GGA-PBE run on GaS, neutral S-on-Ga antisite defect (SGa) in a sheet, supercell size: 36 atoms finished: thickness between the outermost atoms = 5.307 Å, average nearest-neighbor outward relaxation at the defect site = 0.159 Å, greatest distance moved by any host atom = 0.607 Å
r²SCAN run on SrBiS2F, neutral vacant F site (VF) in a sheet, supercell size: 20 atoms finished: thickness between the outermost atoms = 10.10 Å, average nearest-neighbor outward relaxation at the defect site = 0.186 Å, greatest distance moved by any host atom = 0.409 Å
GGA-PBEsol run on Sn2GeS2Se4, As dopant on a Se site (AsSe) (site 1 of 4) in a sheet, 12.5% As doping finished: thickness between the outermost atoms = 3.453 Å, average bond length at the dopant site (3 nearest neighbors) = 2.437 Å, relative change in area per atom = 1.807 %
GGA-PBEsol run on SnBiSbS4, neutral vacant S site (VS) (next to 3 Bi) in a sheet, supercell size: 28 atoms finished: thickness between the outermost atoms = 9.784 Å, average nearest-neighbor outward relaxation at the defect site = -0.058 Å, greatest distance moved by any host atom = 0.109 Å